DFT results

compound; symmetry; functional; cell volume per atom [Å^3/atom]
TiTaNbRh; P4mm; DFT-PBEsol; 16.1
Rb1 S2 Te1; P1; DFT-PBEsol; 32.1
Cr2 Fe1; Fmmm; DFT-r2SCAN; 11.3
Cd1 Pb3 S4; Imm2; DFT-PBEsol; 24.3